crystal  symmetry  functional  remark  formation energy from the elements [eV per atom]
Zr₄Ru₂NiGa  R3̄m  r²SCAN  -  -0.50
magnesium scandium selenide (MgSc₂Se₄)  I4̄  LAK  -  -1.55
HfTaNbN₃  P3m1  PET-OMat-S (machine-learned potential)  -  -1.23
KOsOBr₄  C2/m  SevenNet-0 (machine-learned potential)  doubtful: it includes the strain energy of another functional's geometry  -0.97
PbMg2ZnSe4  Pm  HSE06  doubtful: it includes the strain energy of another functional's geometry  -0.98
NpGa6  P4/mmm  LDA  -  0.84
NaLiInGaS₄  C2  MACE-MPA-0 (machine-learned potential)  -  -0.90
Mo₃Se₂S₂  C2/m  PBEsol  -  -0.61
Ga4NAs2Bi  R3m  PET-OMat-S (machine-learned potential)  -  0.01
Co₂PtAl₃  P4/mmm  r²SCAN  -  -0.69
ordered Al₀.₆In₀.₄N  Immm  LDA  doubtful: it includes the strain energy of another functional's geometry  -0.96
HgCu₅  Amm2  r2SCAN+D4+SOC  -  0.11